β-Si3N4 [P63/m], vacancy of N next to interstitial H, charge +2, Cs symmetry, local vibrational mode: the only one; RPBE at r2SCAN's lattice; harmonic vibrational frequency: 1256 cm^-1
hole-induced peroxide defect (self-trapped holes, net charge +2) in amorphous In-Ga-Zn oxide of atomic ratio In:Ga:Zn = 1:3:6, on atoms within a few Å of an O site at the top of the valence band, originally bonded to Zn at 1.95 Å, Zn at 1.96 Å, Zn at 2.04 Å, Zn at 2.06 Å; HISS (remark: a learned potential made the glass; not checked against measurements, and a related check on crystals missed; one site in one model); transition level ε(2+/0) measured down from the CBM: 2.66 eV; transition level ε(2+/0) measured from the VBM: 0.86 eV
cubic zinc(II) sulfide (111) surface [#216], 18.7 Å slab, with a stepped cut in a cell of 7.63 × 7.63 Å at 60°, on one of the slab's two faces, for the Zn atom 1.45 Å below the outermost atom; r2SCAN (remark: may depend on the slab's thickness); QTAIM atomic charge: 1.01 e; nearest Zn–S separation: 2.367 Å
cubic diamond (carbon), As–vacancy pair, charge 0, spin 1/2, about C2h symmetry; PBEsol on HSE06 geometries; sum of As atomic spin populations: 0.01 electrons; sum of C atomic spin populations: 0.99 electrons